| Formula | Case | Functional | Remark | Result |
|---|---|---|---|---|
| ligand redistribution TiH3I(g) + SiH4(g) → TiH4(g) + SiH3I(g) | - | r2SCAN-D4//ωB97X-D3(BJ) | not checked against measurements; the saddle lies below the separated products | activation enthalpy at 298 K (from separated reactants, singlet path) 71.5 kJ/mol |
| gas-phase reaction Ta(CH3)3Cl2 + HCOOH → Ta(HCOO)(CH3)3Cl + HCl | - | CCSD(T)//ωB97X-D3(BJ) | the same calculation in ωB97M-V missed its lab check on activation energies; the saddle lies below the separated products; its basis overbinds saddles with such heavy atoms, so the barrier is probably too low | activation enthalpy at 298 K (from separated reactants, singlet path) -2.3 kJ/mol |
| gas-phase reaction ReF6 + N2H4 → Re(NH2NH)F5 + HF | - | ωB97M-V//ωB97X-D3(BJ) | this method missed its lab check on activation energies; strong spin-orbit coupling is left out | activation enthalpy at 298 K (from separated reactants, doublet path) 8.8 kJ/mol |
| ligand redistribution WH2(O)Cl2(g) + SiH4(g) → WH3(O)Cl(g) + SiH3Cl(g) | - | PW6B95-D3(BJ)//ωB97X-D3(BJ) (ωB97X-V for some structures) | not checked against measurements | activation enthalpy at 298 K (from separated reactants, singlet path) 69.1 kJ/mol |
| gas-phase silylation Cu(P(CH3)3)(acac) + Si2H6 → Cu(P(CH3)3)(SiH3) + SiH3OC(CH3)(CHC(CH3)(O)) | acac: acetylacetonate | PBE0-D3(BJ)//ωB97X-D3(BJ) | not checked against measurements | activation enthalpy at 298 K (from separated reactants, singlet path) 62.5 kJ/mol |
| gas-phase abstraction Pt(MeCp)(CH3)3 + CF3 → Pt(MeCp)(CH2)(CH3)2 + CHF3 | - | PBE0-D3(BJ)//ωB97X-D3(BJ) | the same calculation in ωB97M-V missed its lab check on activation energies | activation enthalpy at 298 K (from separated reactants, doublet path) 8.4 kJ/mol |
| the gas-phase protolysis Ir(EtCp)(CO)2 + N2H4 → Ir(NH2NH)(CO)2 + EtCpH | EtCpH: 1-ethylcyclopentadiene | PW6B95-D3(BJ)//ωB97X-D3(BJ) | the same calculation in ωB97M-V missed its lab check on activation energies | activation enthalpy at 298 K (from separated reactants, singlet path) 111.5 kJ/mol |
| gas-phase reaction WH2(CH3)4 + H2 → WH3(CH3)3 + CH4 | - | ωB97M-V//ωB97X-D3(BJ) | this method missed its lab check on activation energies | activation enthalpy at 298 K (from separated reactants, singlet path) 49.3 kJ/mol |